At the DFT (r2SCAN) level, Na2LiTl2Br5 (C2/m) (remark: doubtful: the cell and its end members may not have kept one structure) shows a mixing enthalpy with respect to C2/m Na3Tl2Br5 and C2/m Li3Tl2Br5 of 21.70 meV atom⁻¹.
According to hybrid DFT (HSE06), NaLi2Tl2Br5 (Cm) (remark: doubtful: the cell and its end members may not have kept one structure) has a mixing enthalpy with respect to C2/m Na3Tl2Br5 and C2/m Li3Tl2Br5 of 16.15 meV atom⁻¹.